Simulation summary

* SnIrSb [F-43m]: r2SCAN average volume per atom 22 Å³/atom
* Cu3YP2 [P-3m1]: r2SCAN crystal density 6.35 g/cm3, energy above the convex hull of competing phases 54 meV/atom, cohesive energy (E_coh) 4.41 eV atom⁻¹, DOS(EF) 0.06 per eV per atom
* Ni5CuSi2 [P4/mmm]: PBE net spin moment 0.0 Bohr magnetons per atom
* SiC at strain ε = +0.6% (P content 3×10¹³ cm⁻³): VASP (PBEsol) dopant ionization energy 44.0 meV, √⟨r²⟩ 2.98 nm, freeze-out temperature 54.4 K
* Hf4NS [P-6m2]: r2SCAN ΔHf -1.2 eV atom⁻¹
* Ni4Mn3Sb3 [I-4m2]: r2SCAN crystal density 8.06 g/cm3, energy above the convex hull of competing phases 52 meV/atom, cohesive energy (E_coh) 3.89 eV atom⁻¹, DOS(EF) 0.41 per eV per atom
* Pa3O4N2Cl [R-3m]: PBE ΔHf -2.8 eV atom⁻¹
* Mg4Pr4H [P4/mmm]: r2SCAN crystal density 4.58 g/cm3, DOS(EF) 0.695 per eV per atom
* ZrMg [Pm-3m]: r2SCAN crystal density 4.40 g/cm3, DOS(EF) 0.485 per eV per atom
* Ca(NH2)2 (calcium amide) [I41/amd]: r2SCAN net spin moment 0.0 Bohr magnetons per atom
* Sn impurity in Al36Ga6In6N48: HSE (32% exact exchange) energy relative to the unstrained binaries 71 meV per cation
* Ba4O3I2 [C222]: r2SCAN+rVV10 net spin moment 0.0 Bohr magnetons per atom